DFT results

The reaction phenol → OPh* + H* (by O-H scission) on clean Ru(0001) (1.01 nm² cell) was studied in RPBE//r²SCAN+rVV10 (remark: not checked against measurements), where its annealed-surface reaction energy, separated reactants to adsorbed products equals -1.17 eV.